Q: What does rev-vdW-DF2 give for the reaction 13 Al(CH3CH(CH2)CH3)3(g) + 3 TiF4(g) → Ti3Al(s) + 12 Al(CH3CH(CH2)CH3)2F(g) + 15/2 CH3CH(CH3)CH3(g) + 15/2 CH3C(CH2)CH3(g) (remark: this method missed its lab check, putting depositions too far uphill)?
A: The reaction energy (electronic) is -1.03 eV, the reaction free energy at 200 °C with each gas at 1 bar is -10.17 eV, the reaction free energy at 300 °C with each gas at 1 bar is -12.01 eV and the reaction free energy at 400 °C with each gas at 1 bar is -13.81 eV.

Q: What does r2SCAN meta-GGA give for an O atom (bonded to 1 In and 3 Zn; to 1 In and 4 Zn without the defect; 3.22 Å from the defect) at an O vacancy holding one H (charge -1; as H on metal; the missing O was bonded to 1 In and 3 Zn; nearest metals Zn at 1.5 Å, Zn at 1.7 Å, Zn at 1.8 Å, Zn at 2.6 Å and Zn at 2.9 Å) in amorphous In-Zn oxide (In:Zn = 1:3) (remark: such values missed their lab check; a learned potential made the glass; metals trap two of the electrons, and in HSE06 such forms are almost never as stable as charge +1)?
A: The ¹⁷O NMR quadrupolar coupling parameter C_Q is -3.40 MHz and the EFG asymmetry parameter η is 0.68.

Task: estimate the DD-PBE0 result for substitutional F at the O site in amorphous Ga₂O₃ (at an O site with original Ga–O bond lengths of 1.83, 1.90 and 1.93 Å, EF at the CBM, referenced to ½F₂ and ½O₂) (remark: a learned potential made the glass; not checked against measurements; one site in one model).
Answer: E_f (q = +1) 1.14 eV

Q: What does HSE06 hybrid DFT give for Zr-doped polar orthorhombic (Pca2_1) HfO₂ with Zr on 75% of cation sites, the dopants filling adjacent cation planes normal to the polar phase's c axis in turn (0 GPa, relaxed Zr₂₄Hf₈O₆₄ supercell, single domain, 1-axis on the long axis, 3-axis on the polarization vector as defined from cubic fluorite) (remark: not checked against measurements)?
A: The piezoelectric tensor component d33 is -1.7 pm/V, the piezoelectric tensor component d31 is -4.1 pm/V, the piezoelectric tensor component d32 is -2.2 pm/V, the piezoelectric tensor component d15 is -3.7 pm/V, the piezoelectric tensor component d24 is 6.7 pm/V and the d33,f piezo coefficient of a clamped thin film (c-axis direction) is -3.43 pm/V.

Q: What does HSE06 hybrid DFT give for the Pd interstitial (Pdᵢ) in polar orthorhombic O₂Zr (μi = μi(pure element) for every species) (remark: a lower state may be missing; a hybrid suits this metal reservoir poorly; not checked against measurements)?
A: The ΔHf (EF = E_VBM + Eg/2) is 4.69 eV, the energetically most favorable charge state, Fermi level halfway between VBM and CBM is 1 e, the ΔEf(q = +4) with the Fermi energy at the VBM is -3.21 eV, the ΔEf(q = +2) with the Fermi energy at the VBM is -0.59 eV, the ΔEf(q = +1) with the Fermi energy at the VBM is 1.93 eV and the ΔEf(q = 0) with the Fermi energy at the VBM is 4.89 eV.

Q: What does r2SCAN on HSE06 geometries give for the complex formed by a substitutional As impurity at the Si site and a Si-site vacancy (As(Si)–V(Si)) in alpha-quartz O₂Si in P3₂21 (q = 0, S = 1/2, approximately C1 symmetry)?
A: The combined contribution of all arsenic atoms to the net spin magnetisation is 0.00 electrons, the combined contribution of all oxygen atoms to the net spin magnetisation is 0.99 electrons and the combined contribution of all silicon atoms to the net spin magnetisation is 0.01 electrons.

Task: estimate the HSE06 hybrid DFT result for interstitial F in a stack of monoclinic ZrO2(010) between TiN(001) electrodes (1.9 Å from the electrode's outer plane at interface 1, 9.2×10¹³ per cm²) (remark: one site in one model; the defect moves or rebonds away from this site).
Answer: Bader charge transfer from defect to electrode, in electrons gained by the electrode -0.41 and Bader charge of the F atom -0.81 e

Q: What does r2SCAN meta-GGA give for wurtzite GaN with Zn on 12.5% of the cation sites and Ti on 12.5% of the cation sites (stress-free, one quasi-random Ga36Zn6Ti6N48 cell, uniform polarization reversal through the layered hexagonal structure) (remark: not checked against measurements)?
A: The polarisation switching barrier is 338.9 meV per formula unit, the energy of the polarization-reversed state with respect to the starting state, for a fixed dopant arrangement is -1.2 meV per formula unit and the spontaneous polarization Ps (half the switched charge along c) is 130.3 μC/cm².

Task: estimate the ωB97M-V//ωB97X-D3(BJ) result for gas-phase fragmentation of the MoCl₂I⁻ anion to I⁻ and neutral MoCl₂ (remark: not checked against measurements).
Answer: dissociation energy D_0 2.31 eV

Task: estimate the HSE06 on r2SCAN geometries result for an O atom (neighbours Ga at 1.85 Å (which has 4 O), Zn at 2.00 Å (4 O), In at 2.09 Å (6 O), Zn at 2.14 Å (5 O); 2.42 Å from the defect) at interstitial H (charge -1; as H on metal; nearest metals Zn at 1.6 Å, Zn at 1.7 Å, Ga at 2.5 Å, Ga at 2.8 Å and In at 3.5 Å) in amorphous InGaZnO4 (remark: such values missed their lab check; a learned potential made the glass; usually not the lowest form at this charge; includes a lasting rearrangement of the glass).
Answer: ¹⁷O NMR quadrupolar coupling parameter C_Q -2.56 MHz and EFG asymmetry parameter η 0.25

Task: estimate the r2SCAN+rVV10//rev-vdW-DF2 result for the Langmuir–Hinshelwood step AlF(a) + H(a) → Al(a) + HF(a) on the (110) face of W (remark: this method puts whole depositions too far uphill).
Answer: reaction energy for separately adsorbed reactants and products 2.60 eV

Q: What does RPBE//rev-vdW-DF2 give for the reaction Co(CH3C(O)CHC(CH2)O)(acac)2* → Co(acac)2* + CH3C(O)CHC(CH2)O* on Co/Si-terminated CoSi(100) (acac: acetylacetonate) (remark: this method puts whole depositions too far uphill)?
A: The reaction energy for separately adsorbed reactants and products is -0.89 eV.

Q: What does HISS give for one N atom replacing one O atom in amorphous Ga-Zn oxide (Ga:Zn atomic ratio 1:1) (oxygen position formerly bound to gallium (1.91 Å) and zinc (1.98, 2.00, 2.02 Å), electron chemical potential at the CBM, atomic references ½N₂ and ½O₂) (remark: a learned potential made the glass; not checked against measurements, and a related check on crystals missed; a single hole may be bound too weakly; one site in one model)?
A: The E_f (q = 0) is 5.02 eV.

Task: estimate the rev-vdW-DF2 result for the reaction Al(N(CH3)2)2(dmap)* → Al(N(CH3)2)(dmap)* + N(CH3)2* on Al/Ni-terminated NiAl(110) (dmap: 1-dimethylamino-2-propoxide) (remark: this method puts whole depositions too far uphill).
Answer: reaction energy for separately adsorbed reactants and products 0.14 eV

Q: What does DFT (PBEsol) give for the band of the bend of SiH bonded to two Cl and Ge (the lower in wavenumber of 2 such; one mode per cell) at the reacting site after the step SiH2Cl2(g) → SiHCl2* + H* (at neighbouring atoms of two dimers in one row (bare Ge and bare Ge)) on silicon (001) (clean, 2x1 reconstruction) (2.4 nm² surface cell) (remark: not checked against measurements; the product may have lower forms; rough, from few k-points)?
A: The infrared band strength per cell, summed over the two in-plane axes is 91 km/mol.

Task: estimate the RPBE//rev-vdW-DF2 result for the reaction MoCp(CO)2* → MoCp(CO)* + CO* on Mo(111) (remark: the saddle has no imaginary mode on a rigid slab).
Answer: forward barrier Ea,fwd, referenced to the adsorbed reactant 0.12 eV

Q: What does DFT (PBEsol) give for Si on Zr's site paired with one Zr vacancy in Zr2Si in I4/mcm (remark: the same calculation in r2SCAN missed its lab check on diffusion in compounds; its lowest form is Si vacancy plus 2 × Si on Zr's site)?
A: The E_f,eff (300 °C, stoichiometric composition) is 5.66 eV.

Task: estimate the harmonic transition-state theory on RPBE//rev-vdW-DF2 result for the reaction Hf(Cp)* + H* → Hf* + CpH* on Si-terminated HfSi(210) (axes b < c < a) (remark: only an estimate, as no saddle converged).
Answer: base-10 logarithm of the per-site forward rate constant in s⁻¹ at 200 °C and unit coverages -20.4, base-10 logarithm of the per-site forward rate constant in s⁻¹ at 300 °C and unit coverages -14.6, base-10 logarithm of the per-site forward rate constant in s⁻¹ at 400 °C and unit coverages -10.6 and log10 of the backward rate constant in site⁻¹ s⁻¹ at 300 °C and unit coverages 8.2

Q: What does CCSD(T)//ωB97X-D3(BJ) give for SnClI₂ → SnI₂ + Cl (gas phase) (remark: not checked against measurements)?
A: The BDE at 0 K is 2.05 eV.

Task: estimate the r2SCAN+rVV10 result for the band of the C-H stretch of CH bonded to two C and Hf (8 modes per cell) at the reacting site after the step N-H* + Hf(MeCp)2Me(OMe) → N-Hf(MeCp)2(OMe)* + CH4 on β-Si₃N₄(0001) with 6.0 NH₂/nm² and 6.0 NH/nm² (1.5 nm² surface cell) (remark: not checked against measurements; the product may have lower forms).
Answer: IR intensity per cell with the field normal to the surface 5.8 km/mol

Task: estimate the rev-vdW-DF2 result for CCHCCHCHCC adsorbed on Ru(10-11).
Answer: Bader net charge Q_ads -1.54 e, adsorbate-induced work function change, one adsorbate per 0.93 nm² -0.65 eV and highest-frequency harmonic mode of the adsorbate 3033 cm-1

Q: What does DFT-LDA give for the polar Pca2₁ phase of Hf₀.₅Zr₀.₅O₂ with 12.5 cat.% Ce ((001) film, -2% biaxial strain, one Hf₁₄Zr₁₄Ce₄O₆₄ SQS) (remark: not checked against measurements)?
A: The calculated band gap (counting any defect levels) is 2.16 eV.

Task: estimate the r2SCAN+rVV10 result for the reaction Si-C + HF → Si-F + H-C of one molecule with one Si-C bond in organosilicate glass (SiCOH) with 25% of its bridges as Si-CH₂-Si (Si₃₂C₁₆O₄₈H₃₂ model) (post-reaction structure, single representative site, starting from Si-C length 1.86 Å, attacked Si coordination 2 O + 2 C, leaving C coordination 2 H + 2 Si, angles at C of 108, 110 and 118 deg to the bond) (remark: the glass is a bond-switching model).
Answer: Bader charge on the attacked Si atom 3.15 e, Bader charge on the leaving C atom -0.75 e, partial charge (Bader) on the molecule's F -0.86 e and net Bader charge on the transferring H 0.01 e

Task: estimate the PBEsol (partly with r2SCAN force constants) + T-matrix and Boltzmann transport result for the In vacancy in bixbyite In₂O₃ (1 × 10²⁰ cm⁻³ defects in the -3 charge state on C2 indium sites, relaxation time approximation at 300 K, excluding phonon scattering by free carriers) (remark: the same calculation in r2SCAN missed its lab check on dopants that give free carriers; the defect's scattering is probably a little low; the change in the bonds probably reaches beyond the atoms calculated; a lower structure may have been missed; this charge state may not be the stable one).
Answer: cut-off frequency below which phonon modes account for 50% of the lattice heat conduction 1.2 THz and phonon mean free path at 50% cumulative thermal conductivity 160 nm

Q: What does r2SCAN with HSE06 band edges + a polaron self-interaction correction give for Mg on Zr's site in HfZrO4 in Cmmm (remark: such peaks were too low in GaN)?
A: The luminescence peak if a centre of charge -1 captures an electron radiatively is 2.96 eV.

Q: What does r2SCAN+rVV10 give for polar orthorhombic (Pca21) HfO2 with Y on 12.5% of the cation sites and compensating vacancies on 3.12% of the O sites ((111) film at +2% biaxial strain, one quasi-random Hf28Y4O62 cell, single domain, axis 1 the long one and 3 along the polarization as counted from fluorite) (remark: not checked against measurements)?
A: The e31 is -1.04 C/m², the e32 is -1.40 C/m², the e15 is -0.02 C/m² and the e24 is 1.08 C/m².

Task: estimate the PBE0-D3(BJ) result for the gas-phase reaction ZnF2 → ZnF + F.
Answer: BDE_298 482.8 kJ/mol and ΔS(298 K, 1 bar) for the reaction 139 J/(mol K)

Task: estimate the B3LYP-D4/C-PCM result for the second intermediate in the aqueous cleavage of the Si-O bond of Si(NH2)3-OSiH3 (a cluster model of silicon oxynitride) by water (3 further explicit waters, in pure water, associative path; at this point: adduct).
Answer: Si–O distance to the leaving group 1.741 Å

Q: What does RPBE ΔSCF on r2SCAN+rVV10 geometries give for a surface Si atom (bonded to 4 Ni, and to O and Ru of the adsorbate; 0.2 Å above the adsorbate-free surface's top heavy atom) beside reacted RuO4 (split into O3Ru (on Ni and Si) and O (on Si)) on bare Pnma-NiSi(010) (shortest cell edge along b) (θ = 0.89 nm⁻²) (remark: its lab check passed, but had no case like this; the thin slab distorts; the surface is metastable, as it has a lower form; other products may be lower)?
A: The Fermi-referenced Si 2p3/2 XPS binding energy calibrated to a single measured peak is 99.71 eV and the XPS chemical shift of Si 2p3/2 from the substrate component is 0.03 eV.

Task: estimate the ωB97M-V//ωB97X-D3(BJ) result for the gas-phase dissociation PH2(OH)⁺ → PH(OH) + H⁺ (remark: not checked against measurements).
Answer: dissociation energy D_0 7.53 eV

Q: What does HSE06 on r2SCAN geometries give for a Ga atom (bonded to 4 O at 1.81 to 1.92 Å) (the 3rd highest in coupling of 3 such) in amorphous mixed oxide of indium, gallium and zinc in the atomic proportions 1:2:1 (non-defective cell, melt-quench realization 2) (remark: such values missed their lab check; a learned potential made the glass; the sign means little, as η is near 1)?
A: The C_Q(⁷¹Ga) is -22.6 MHz.

Task: estimate the r2SCAN ΔSCF on r2SCAN+rVV10 geometries result for an F atom (in a molecule with no bond to the surface; bonded to S; F-S 1.57 Å) of intact adsorbed SF4 on am-Al₂O₃ with a surface OH concentration of 7.2 per nm² (θ = 0.90 nm⁻²) (remark: not checked against measurements; one small patch, and a learned potential made the glass; the surface is metastable, as it has a lower form; partly dissociated, with a bond stretched by over 18%; at best metastable, as a reacted form is lower).
Answer: initial-state part of the F 1s shift (relative to F bonded to S in gaseous SF4, 1.66 Å from its heavy neighbour) 2.37 eV